{"compound": "NbVNi", "space_group": "Amm2, orthorhombic", "method": "r2SCAN", "interband imaginary permittivity ε″ at 3 eV": 21, "interband imaginary permittivity ε″ at 5 eV": 11}
{"compound": "Ni12GaAs3", "space_group": "P4/mmm, tetragonal", "method": "r2SCAN", "intraband plasma frequency [eV]": 2.68, "r.m.s. Fermi speed [×10⁵ m/s]": 2.29, "ρ·λ [×10⁻¹⁶ Ω m²]": 17.0, "ωp,min [eV]": 2.06, "largest intraband plasma frequency [eV]": 2.95, "best-axis ρλ [×10⁻¹⁶ Ω m²]": 14.1}